[r2SCAN] Sn4HgSeTe4 in No. 107: average DOS within approximately ±0.2 eV of the Fermi level = 0.255 states/eV per atom
[r2SCAN] Pb4SnSe2Te3 in R3m: E_form = -0.52 eV per atom
[GW (G₀W₀@HSE06)] AgBC4As4 in No. 215: optical absorption threshold at 10 per micron = 5.006 eV, optical reflectivity at a wavelength of 589 nm = 10.45 %, refractive index at 589 nm = 1.956, imaginary part of the refractive index at 589 nm = 0.000, refractive index at 193 nm = 1.242, imaginary part of the refractive index at 193 nm = 1.273
[WC] FeCoIn in No. 194: calculated E_g = 0.00 eV